DFT results

Bi₃VO₇ in P-1, #2 was studied in r²SCAN shifted to the HSE06 gap, where its index of refraction at 40° to the b-axis for a wavelength of 589 nm equals 2.28, its refractive index at 589 nm for light polarized at 43° to a equals 2.33 and its refractive index (589 nm, 18° from c) equals 2.35. Ba₂Zn₄Ga₃Ge in P-4m2, #115 was studied in r2SCAN, where its resistivity–mean free path product along the worst axis equals 30.8 ×10⁻¹⁶ Ω m². LaYCo₂Si₄ in Amm2, #38 was studied in r2SCAN, where its resistivity–mean free path product along the worst axis equals 45.0 ×10⁻¹⁶ Ω m². bis(thiourea) cadmium thiocyanate (Cd(CH₄N₂S)₂(SCN)₂) in P-1, #2 was studied in r²SCAN+rVV10, where its bulk modulus (K) equals 18.7 GPa.